DFT results

crystal	symmetry	system	functional	net spin on the atom (in its Voronoi cell) [electrons]
diamond cubic silicon	Fd-3m, No. 227	B-vacancy complex (B_Si–v_Si), charge 0, spin 1/2, about Cs symmetry, nucleus: Si with 4 Si at 2.36 Å, 5.9 Å from the atom with the most spin, mean of 2 alike	r²SCAN on HSE06 geometries	0.017